Q: What does r2SCAN give for AgCuIn2Se4 (I-4) (at 4 GPa)?
A: The average volume per atom is 24.7 A^3/atom.

Q: What does HSE06 give for KCu<sub>3</sub>Se<sub>2</sub> (P-3m1, trigonal)?
A: The calculated band gap E<sub>g</sub> is 2.47 eV.

Task: estimate the PBEsol result for Ba<sub>2</sub>RuGaO<sub>6</sub> (Fm-3m, cubic) (remark: not the ground state; without LO-TO splitting).
Answer: highest-frequency Γ mode without LO–TO splitting 731 cm-1

Q: What does r2SCAN give for ZrSn<sub>2</sub>CuN (P4/mmm, tetragonal)?
A: The average volume per atom is 18.7 A^3/atom.